Simulation summary

Calculations on AgCu3Zn4 (space group P4/mmm) (-0.75% uniaxial strain along [001]) with DFT (PBEsol) (remark: doubtful: the k-mesh, or the interpolation on it, may be too coarse) yield a strain-induced change in total energy of 0.092 meV per atom and a uniaxial tensile stress (negative in compression) of -0.410 GPa.